Q: What does r2SCAN+SOC give for Li3SbTe3S (R3m)?
A: The theoretical smallest direct gap is 0.577 eV.